Simulation summary

Compound, Space group, Case, Theory, Remark, Result
Cs3PoSe, P-6, "sulfur atom occupying a polonium lattice site (site 2 of 2), site fraction 1/6", DFT-r2SCAN, -, substitution energy 0.00 eV
FeZn2, Cmcm, "(110)-oriented surface, t_film = 10.2 Å", DFT-HSE06, -, computed bandgap 0.00 eV
β-SnB4O7, -, "gallium atom occupying a boron lattice site (site 1 of 2), site fraction 1/16", DFT-r2SCAN, -, "length of lattice vector a 11.06 Å; length of lattice vector b 4.523 Å; cell length c 4.264 Å; ⟨dNN⟩ (dopant site, 4-fold coordination) 1.801 Å; ΔV/V (per-atom volumes) 3.716 %"
Hf2NiCu3Al2, P3m1, -, vdW-DF, -, N(E) within ~0.2 eV of EF 0.411 states/eV per atom
Pb2HgO2Cl2, C2/m, "(010) surface, 3.9 Å film", sX-LDA, -, ionization potential (IP) 6.78 eV
gamma-CaSO4, P6_422, "selenium atom occupying a sulfur lattice site, site fraction 1/6", DD-r2SCANH, -, computed widest gap in the density of states around EF 9.635 eV; computed E_gap (HOMO-LUMO) 9.635 eV
Ir2Si, Pnma, -, TM, doubtful: it includes the strain energy of another functional's geometry, E_form -0.55 eV/atom
Zr3TiVN5, Imm2, "(010)-oriented surface, t_film = 8.9 Å", DFT-r2SCAN, not the ground state, computed bandgap 0.00 eV
La2Pd5Pt7Sb2, Fmm2, -, DFT-PBEsol, -, V/N 17.1 Å³ per atom
Sc3Te4, Cmmm, "zirconium atom occupying a scandium lattice site (site 1 of 2), site fraction 1/12", DFT-r2SCAN, -, substitution energy 1.12 eV
NbIrNi4, F-43m, "neutral Ni-on-Ir antisite, 24-atom cell", AM05, -, N(E) within ~0.4 eV of EF 1.120 states/eV per atom
SrMg9Y2, C2/m, "calcium atom occupying a magnesium lattice site (site 2 of 3), site fraction 1/27", optPBE-vdW, doubtful: it includes the strain energy of another functional's geometry, substitution energy 0.44 eV